According to optPBE-vdW, Hf2Mn3Ir in R-3m (-3% biaxial strain in the (11-20) plane) (remark: not the ground state) has a density of states N(E) averaged over approximately EF ± 0.2 eV of 1.040 states/eV per atom, a spin polarisation of the electronic states near the Fermi level of 16.06 % and a maximum spin magnetic moment on a single atom of 1.583 μB. According to HSE06 hybrid DFT, CaY2SnO6 in R3 (+4.5% (10-10) biaxial strain) has a c of 15.62 Å, a ρ of 4.917 g/cm3, an average nearest-neighbor distance of 2.151 Å, a distance from oxygen to the closest atom in its first coordination shell of 2.074 Å, a largest O–ligand distance in the first coordination shell of 2.655 Å and a relative change in the (10-10) interplanar spacing of -3.367 %. According to GFN1-xTB (tight binding), 1T-TiS2 in P-3m1 (strained +1.12% in shear between [11-20] and [1-100]) has a density of states N(E) averaged over approximately EF ± 0.2 eV of 1.666 states/eV per atom, an average vF of 0.493 10⁵ m/s, a strain energy per atom of 0.308 meV/atom and a τ of 0.508 GPa. According to HSE06 hybrid DFT, VNi in P21/m has a transverse acoustic velocity vT in polycrystalline form of 3.414 km/s and a θD from the mean sound velocity of 504.0 K. At the WC level, ordered Hg0.25Mg0.75S0.5Te0.5 in P3m1 shows a directionally averaged hole effective mass (harmonic mean) of 0.261 m0. At the DFT (PBEsol) level, MgCN2 in R-3m shows a mean phonon thermal conductivity κph at a temperature of 300 K of 24.13 W/m-K, a lattice thermal conductivity perpendicular to the c axis at room temperature of 22.75 W/m-K, a lattice thermal conductivity parallel to c (300 K) of 26.90 W/m-K and a Tr(κL)/3 at room temperature with zero isotopic mass variance of 24.88 W/m-K. According to DFT (PBEsol), RhAg2 in I4/mmm has an in-plane Drude plasma frequency of 6.458 eV, a Drude plasma frequency for light polarized along c of 4.341 eV, a direction-averaged ρλ of 8.265 10⁻¹⁶ Ω m², a basal-plane resistivity scaling figure of merit (ρ0λ) of 6.736 10⁻¹⁶ Ω m², a (ρλ)_c of 15.13 10⁻¹⁶ Ω m² and a polycrystalline Poisson's ratio ν (Hill average) of 0.354. At the DFT (PBEsol) level, TiIr7 in Fm-3m shows a frequency of the lowest Γ-point optical mode (negative values denote imaginary frequencies) of 104.1 1/cm, an electron-phonon coupling strength λ of 0.295 and an electronic MFP λe (T = 300 K) of 9.804 nm. At the OFR2 level, WAs2 in C2/m shows a density of states N(E) averaged over approximately EF ± 0.2 eV of 0.385 states/eV per atom. At the HSE06@PBE level, RbLiSe in P4/nmm (keeping the KLiSe lattice) shows a computed minimum direct band gap of 3.830 eV. At the HSE06 hybrid DFT level, Ba2P2O7 in C2/m shows an electron effective mass m* of 0.53 m0. According to r2SCAN meta-GGA, Ca2PdAu in Fm-3m ((110) biaxial strain, ε∥ = +1%, ε⊥ = 0) has a density of states N(E) averaged over approximately EF ± 0.2 eV of 0.457 states/eV per atom, an average vF of 7.047 10⁵ m/s, a strain energy per atom of 1.855 meV/atom and a mean biaxial stress (tension positive) of 1.242 GPa.